First-principles data

Fe$_{3}$NiSi (P2$_{1}$3)
functional: r²SCAN
remark: metallic, and in good metals electrons carry most of the heat
bulk over shear modulus: 2.22
longitudinal sound speed: 6.38 km/s
transverse sound speed: 3.39 km/s
mean sound speed: 3.79 km/s
Debye temperature: 498 K
minimum lattice thermal conductivity: 1.4 W/(m K)

Er$_{3}$Al$_{5}$O$_{12}$ (erbium aluminum garnet) (Ia-3d)
functional: r²SCAN
bulk over shear modulus: 1.66
longitudinal sound speed: 7.35 km/s
transverse sound speed: 4.25 km/s
mean sound speed: 4.72 km/s
Debye temperature: 639 K
minimum lattice thermal conductivity: 1.8 W/(m K)
measured: Debye temperature 630 K

C5H10ErNO8 (P21)
functional: r2SCAN+rVV10
bulk over shear modulus: 2.60
longitudinal sound speed: 4.78 km/s
transverse sound speed: 2.41 km/s
mean sound speed: 2.70 km/s
Debye temperature: 390 K
minimum lattice thermal conductivity: 1.3 W/(m K)

Ga3SiCN3 (Pm)
functional: r²SCAN
bulk over shear modulus: 1.54
longitudinal sound speed: 8.34 km/s
transverse sound speed: 4.92 km/s
mean sound speed: 5.45 km/s
Debye temperature: 730 K
minimum lattice thermal conductivity: 2.0 W/(m K)

Na$_{5}$Co$_{2}$S$_{4}$Br (I4mm)
functional: r²SCAN
bulk over shear modulus: 2.02
longitudinal sound speed: 4.57 km/s
transverse sound speed: 2.50 km/s
mean sound speed: 2.78 km/s
Debye temperature: 299 K
minimum lattice thermal conductivity: 0.69 W/(m K)

CoPt3Ge4 (Pm)
functional: r²SCAN
remark: metallic, and in good metals electrons carry most of the heat
bulk over shear modulus: 2.12
longitudinal sound speed: 4.47 km/s
transverse sound speed: 2.40 km/s
mean sound speed: 2.68 km/s
Debye temperature: 320 K
minimum lattice thermal conductivity: 0.83 W/(m K)

Bi$_{2}$In$_{3}$O$_{8}$ (C2/m)
functional: r²SCAN
remark: metallic, and in good metals electrons carry most of the heat
bulk over shear modulus: 3.76
longitudinal sound speed: 4.62 km/s
transverse sound speed: 2.05 km/s
mean sound speed: 2.31 km/s
Debye temperature: 282 K
minimum lattice thermal conductivity: 0.81 W/(m K)

Ta5NbC4 (C2/m)
functional: r²SCAN
remark: metallic, and in good metals electrons carry most of the heat
bulk over shear modulus: 1.81
longitudinal sound speed: 5.93 km/s
transverse sound speed: 3.35 km/s
mean sound speed: 3.72 km/s
Debye temperature: 473 K
minimum lattice thermal conductivity: 1.3 W/(m K)

La$_{3}$Zn$_{3}$Al (C2/m)
functional: r²SCAN
remark: metallic, and in good metals electrons carry most of the heat
bulk over shear modulus: 3.03
longitudinal sound speed: 3.39 km/s
transverse sound speed: 1.62 km/s
mean sound speed: 1.83 km/s
Debye temperature: 185 K
minimum lattice thermal conductivity: 0.43 W/(m K)

Sc$_{5}$Sb$_{4}$S (I4/mmm)
functional: r²SCAN
remark: metallic, and in good metals electrons carry most of the heat
bulk over shear modulus: 1.66
longitudinal sound speed: 5.06 km/s
transverse sound speed: 2.93 km/s
mean sound speed: 3.25 km/s
Debye temperature: 335 K
minimum lattice thermal conductivity: 0.73 W/(m K)

chalcopyrite LiInTe2 (I-42d)
functional: r2SCAN+rVV10
bulk over shear modulus: 2.41
longitudinal sound speed: 3.00 km/s
transverse sound speed: 1.55 km/s
mean sound speed: 1.74 km/s
Debye temperature: 162 K
minimum lattice thermal conductivity: 0.33 W/(m K)

CsS$_{3}$ (P-1)
functional: r2SCAN+rVV10
bulk over shear modulus: 1.84
longitudinal sound speed: 2.94 km/s
transverse sound speed: 1.65 km/s
mean sound speed: 1.84 km/s
Debye temperature: 176 K
minimum lattice thermal conductivity: 0.36 W/(m K)